## CH3 on Ir(100)
detailed balance with unit sticking on optB88-vdW//rev-vdW-DF2 results
remark: the same calculation in rev-vdW-DF2 missed its lab check on binding energies
log10 of the desorption rate constant in s⁻¹ at 200 °C: -6.6
log10 of the desorption rate constant in s⁻¹ at 300 °C: -2.5
log10 of the desorption rate constant in s⁻¹ at 400 °C: 0.3